Hf on Al's site next to Mg on Al's site in alpha-Al2O3 (R-3c) (charge +1, spin 1/2, about C1 symmetry, nucleus: O with 3 Al at 1.86 to 1.95 Å and 1 Mg at 2.10 Å, 2.71 Å from the atom with the most spin) was studied in DD-PBE0 on HSE06 geometries, where its isotropic hyperfine parameter a for ¹⁷O equals -3.23 MHz, its electron–nuclear dipolar coupling constant T for ¹⁷O (A∥ = A_iso + 2T) equals -3.70 MHz, its ¹⁷O quadrupolar coupling constant CQ equals 2.95 MHz and its site spin magnetisation (Voronoi-cell integration) equals 0.019 electrons. Within r2SCAN on HSE06 geometries, Si on Hf's site next to Sr on Hf's site in monoclinic HfO2 (P21/c) (charge -1, spin 1/2, about C1 symmetry, nucleus: O with 1 Si at 1.73 Å, 1 Hf at 2.26 Å and 1 Sr at 2.61 Å, 2.08 Å from the atom with the most spin) (remark: this charge is never the stable one; in a test radical the isotropic part was over 25% off the all-electron value) is found to have an isotropic hyperfine parameter a for ¹⁷O of -98.6 MHz and an electron–nuclear dipolar coupling constant T for ¹⁷O (A∥ = A_iso + 2T) of -73.7 MHz.